LuPSe [#62] was studied in DFT-r2SCAN, where its magnetic moment equals 0.00 μB per atom.
Sc3Hf4N8 [R-3m] was studied in r2SCAN+rVV10, where its formation enthalpy equals -2.01 eV atom⁻¹.
lanthanum sesquioxide [#186] was studied in DFT-r2SCAN, where its G-modulus equals 28 GPa and its modulus of elasticity in tension equals 77 GPa.
samarium cobalt phosphide (SmCo2P2) [#62] was studied in DFT-r2SCAN, where its bulk modulus B0 equals 157 GPa.
Within DFT-r2SCAN, tantalum molybdenum nitride (Ta7MoN8) [#189] is found to have a G-modulus of 182 GPa and a modulus of elasticity in tension of 462 GPa.
Hg3Te2Se [Imm2] was studied in r2SCAN+rVV10, where its bulk modulus B0 equals 46 GPa.
A B-on-C substitution (BC) in Si4CS6 [#216] was studied in the study of a defect (r2SCAN+rVV10, against HSE06's band edges, with one trapped carrier's self-interaction removed), where its defect formation energy at mid-gap under the most favorable growth conditions equals -0.63 eV.
MgGa4GeP6 [C222] was studied in DFT-r2SCAN, where its mean atomic volume equals 20.8 Å^3/atom.
lead bismuth oxide (PbBi2O4) [#63] was studied in optB86b-vdW, where its theoretical monolayer Eg,dir − Eg equals 0.51 eV, its depth of the highest occupied state below the vacuum level in an isolated layer equals 3.99 eV, its vacuum-level shift from one side of a freestanding layer to the other equals 0.00 eV, its theoretical ΔEg (free-standing 1L − bulk) equals 0.20 eV and its net sheet magnetisation of a free-standing layer equals 0 μB per nm².
The (201) surface plane of titanium vanadium oxide (TiV2O4) [#65] was studied in DFT-r2SCAN, where its adsorption energy of intact NH3 (r²SCAN) equals -1.02 eV.
Within r2SCAN+rVV10, the (100) surface of CdBeS2 [Pna21] is found to have an IP of 6.45 eV.
The (40-1) surface plane of magnesium zirconium nitride (Mg2Zr3N5) [#12] was studied in DFT-r2SCAN, where its WF equals 2.29 eV.
Sc2Cr3N6 [P63/mcm] was studied in DFT-r2SCAN, where its formation enthalpy equals -1.03 eV atom⁻¹.
Within r2SCAN+rVV10, Mg26SnAs18 [R-3m] is found to have a G-modulus of 28 GPa and a modulus of elasticity in tension of 73 GPa.
Within B3LYP, BeCd7SnSi7As12P4 [#1] is found to have an energy above the convex hull of competing phases of 42 meV/atom.
The (0001) surface of ReN2H [R3m] was studied in r2SCAN+rVV10 (remark: perhaps lowered by a distortion), where its surface energy σ equals 1.21 J/m2.